| Compound | Space group | Functional | Result |
|---|---|---|---|
| Ca2ZrSnN4 | R-3m | r2SCAN+rVV10 | atomic volume 13.1 Å3/atom |
| BaIr₂Si₂ | #14 | r²SCAN | bulk modulus B_0 129 GPa |